DFT results

NiAs-type BaO (P63/mmc) | r²SCAN | ab-plane hole mass: 1.8 m_0 | hole eff. mass (c direction): 0.74 m_0
CsKMo3O10 (P-1) | r²SCAN | hole effective mass at 4 degrees from the crystallographic a direction: 7.2 m_0 | hole effective mass mh* at 14° from [010]: 40 m_0
alpha-NbO2 (I41/a) | r²SCAN | ab-plane hole mass: 13 m_0 | hole eff. mass (c direction): 3.2 m_0
InRb2Br3 (C2/c) | r²SCAN+rVV10 | hole effective mass along [010]: 0.40 m_0 | mh* (10° from c): 14 m_0
AgCNH2S2 (I-42d) | r²SCAN | ab-plane hole mass: 2.9 m_0 | hole eff. mass (c direction): 2.7 m_0
W4MgO12 (P1) | r²SCAN+U | mh* (10° from c): 0.74 m_0 | hole effective mass mh* at 11° to the [110] axis: 1.1 m_0
corundum-type Nb2Mg4O9 | r²SCAN | ab-plane hole mass: 2.6 m_0 | hole eff. mass (c direction): 7.6 m_0
ZrCu2Tl2S4 (C2/m) | r²SCAN | hole effective mass along [010]: 0.48 m_0 | hole mass along the a-axis: 1.6 m_0 | effective mass of holes along c*: 50 m_0
IrTlTeO6 (Imma) | r²SCAN | hole mass along the a-axis: 1.6 m_0 | hole effective mass along [010]: 2.4 m_0 | hole eff. mass (c direction): 3.6 m_0
Sr2BrCl3 (Amm2) | r²SCAN+rVV10 | hole effective mass along [010]: 2.3 m_0 | hole eff. mass (c direction): 3.0 m_0 | hole mass along the a-axis: 3.6 m_0
TiZr3F15 (C2/c) | r²SCAN+U | hole eff. mass (c direction): 11 m_0
SrCa2BN3 (P4/mmm) | r²SCAN | ab-plane hole mass: 0.53 m_0
ZrIn2F6 (C2/m) | r²SCAN+rVV10 | mh* (6° from c): 0.77 m_0 | mh at 6° to the (100) plane normal: 1.1 m_0 | hole effective mass along [010]: 1.8 m_0
Sc7CoI12 (R-3) | r²SCAN+rVV10 | ab-plane hole mass: 8.5 m_0 | hole eff. mass (c direction): 3.4 m_0
Co6OF11 (Amm2) | r²SCAN+U | hole mass along the a-axis: 2.8 m_0
Ga2TlF9 (P321) | r²SCAN | ab-plane hole mass: 11 m_0 | hole eff. mass (c direction): 12 m_0
Fr3Ge2Cl7 (I4/mmm) | r²SCAN+rVV10 | ab-plane hole mass: 0.14 m_0
AlInS3 (Cmc21) | r²SCAN+rVV10 | hole effective mass along [010]: 0.73 m_0 | hole mass along the a-axis: 1.5 m_0 | hole eff. mass (c direction): 2.3 m_0
Y2ZrS5 (Cmcm) | r²SCAN+rVV10 | hole eff. mass (c direction): 0.31 m_0 | hole effective mass along [010]: 1.4 m_0 | hole mass along the a-axis: 7.1 m_0
Ba2InMoO6 (I4/mmm) | r²SCAN+U | ab-plane hole mass: 5.6 m_0 | hole eff. mass (c direction): 4.8 m_0
C15H13N3 (P21) | r²SCAN+rVV10 | hole mass along the a-axis: 6.8 m_0 | hole effective mass along [010]: 11 m_0
Rb2Zr(IO3)6 (R-3) | r²SCAN | ab-plane hole mass: 5.0 m_0 | hole eff. mass (c direction): 2.2 m_0
WBaF6 (C2/m) | r²SCAN+U | mh* (3° from c): 7.5 m_0 | hole effective mass along [010]: 13 m_0 | mh at 3° to the (100) plane normal: 19 m_0
Sn3Mg2O8 (C2/m) | r²SCAN | hole effective mass along [101]: 1.1 m_0 | hole effective mass along [010]: 7.9 m_0 | mh* (20° from c): 34 m_0
NpLiKCl6 (P-31c) | r²SCAN+rVV10 | hole eff. mass (c direction): 36 m_0
RaVSi2O7 (I4/mmm) | r²SCAN+U | ab-plane hole mass: 7.2 m_0
FeCa4N4 (Ibca) | r²SCAN | hole effective mass along [010]: 0.90 m_0 | hole mass along the a-axis: 2.6 m_0 | hole eff. mass (c direction): 16 m_0
IrNa2KBr6 (R3) | r²SCAN+rVV10 | ab-plane hole mass: 3.4 m_0 | hole eff. mass (c direction): 2.9 m_0
UNa2TeO7 (Ama2) | r²SCAN | hole eff. mass (c direction): 3.6 m_0 | hole effective mass along [010]: 20 m_0 | hole mass along the a-axis: 40 m_0
Li2Rb2GeO4 (P-1) | r²SCAN | hole effective mass mh* at 22° to the [11−1] axis: 2.7 m_0 | hole effective mass mh* at 10° to the [1−11] axis: 6.5 m_0
RbBr6Cl (P1) | r²SCAN+rVV10 | hole effective mass mh* at 6° to the [111] axis: 2.3 m_0 | hole effective mass mh* at 11° to the [11−1] axis: 5.4 m_0 | hole effective mass mh* at 20° to the [1−1−1] axis: 13 m_0
Tl2KRb3I6 (C2/m) | r²SCAN+rVV10 | mh at 5° to the (100) plane normal: 4.1 m_0 | hole effective mass along [010]: 5.1 m_0 | mh* (5° from c): 6.3 m_0